DFT results

AlB2-type MnB₂ (P6/mmm, No. 191), -0.75% uniaxial strain along [1-100]
functional: DFT (LDA)
net magnetic moment: 0.00 μB per atom
observed: unstrained MnB2 (AlB2 type, P6/mmm): saturation moment per atom = 0.0833 μB (bulk magnetic measurements)

Y₂GaGe (Amm2, No. 38)
functional: DFT-HSE06
calculated band gap: 0.00 eV

Sr₂CaAu (P4mm, No. 99)
functional: PBEsol+D3(BJ)
remark: doubtful: it includes the strain energy of another functional's geometry
formation energy: -0.33 eV per atom

CsLiSnBr₄Cl₂ (C2, No. 5), -3% biaxial strain in the (001) plane
functional: WC
remark: without LO-TO splitting
highest zone-center phonon frequency: 321 cm⁻¹

Ba₂RuH₆ (Fm-3m, No. 225)
functional: GW (G0W0@PBE)
calculated band gap: 2.97 eV

Ga₂AlAs₃ (P31m, No. 157)
functional: PET-OMat-S (machine-learned potential)
formation energy: -0.38 eV per atom

Rb2MoOBr5 (I4mm), on the lattice of Cs2MoOBr5
functional: MACE-MPA-0 (machine-learned potential)
lowest optical phonon at the zone centre (negative if imaginary): -38.88 cm⁻¹

Pt₅Au (P4/mmm, No. 123), at 5 GPa
functional: DFT-PBEsol
remark: without LO-TO splitting
highest zone-center phonon frequency: 200 cm⁻¹